Computed values

Formula & Space group & Case & Method & Result \\
\hline
Sr$_{5}$Sb$_{2}$O$_{2}$ (1 0 0) surface & Ima2 & - & r2SCAN+rVV10 & specific surface energy 0.6 J/m² \\
Ni3Pt & P63/mmc & (10-11) surface & r2SCAN meta-GGA & work function 4.6 eV \\